rhombohedral Na2Mn3Br6Cl2 (space group R-3m, #166) / r2SCAN+U+rVV10 / average Bader volume of Na 9.9 Å3 / average Bader volume of Mn 12.0 Å3 / average Bader volume of Br 36.9 Å3 / average Bader volume of Cl 31.0 Å3
Y7Rh2Se2 (space group Imm2) / r2SCAN / average Bader volume of Y 19.6 Å3 / average Bader volume of Rh 37.5 Å3 / average Bader volume of Se 32.4 Å3
ZnV3O(PO4)3 (space group P21/m) / r2SCAN+U / average Bader volume of Zn 10.7 Å3 / average Bader volume of V 8.5 Å3 / average Bader volume of P 2.8 Å3 / average Bader volume of O 14.5 Å3
tetragonal SrMgRh (space group P4/nmm, #129) / r2SCAN / average Bader volume of Sr 21.8 Å3 / average Bader volume of Mg 7.1 Å3 / average Bader volume of Rh 42.9 Å3
monoclinic cobalt dioxide (space group C2/m, #12) / r2SCAN+U / average Bader volume of Co 6.6 Å3 / average Bader volume of O 10.1 Å3
triclinic AuPaCl6 (space group P-1, #2) / r2SCAN+rVV10 / average Bader volume of Au 27.1 Å3 / average Bader volume of Pa 17.6 Å3 / average Bader volume of Cl 29.9 Å3
tetragonal lanthanum cobalt oxyphosphide (space group P4/nmm, #129) / r2SCAN / average Bader volume of La 19.1 Å3 / average Bader volume of Co 12.4 Å3 / average Bader volume of P 21.0 Å3 / average Bader volume of O 12.9 Å3
monoclinic Cd2Al2Se5 (space group P2_1, #4) / r2SCAN+rVV10 / average Bader volume of Cd 21.2 Å3 / average Bader volume of Al 6.3 Å3 / average Bader volume of Se 35.4 Å3